Simulation summary

ferroelectric orthorhombic hafnium oxide, point defect Mg_Hf, charge -1, spin 1/2, about C1 symmetry, nucleus: O with 3 Hf at 2.05 to 2.15 Å, 2.76 Å from the atom with the most spin | DD-PBE0 on HSE06 geometries (remark: this charge is never the stable one; the electron may be partly the host's own) | isotropic ¹⁷O hyperfine coupling a -5.17 MHz | axial ¹⁷O hyperfine coupling b (A∥ = a + 2b) -4.48 MHz | quadrupole coupling eQVzz/h of ¹⁷O 2.37 MHz | net spin on the atom (in its Voronoi cell) 0.023 electrons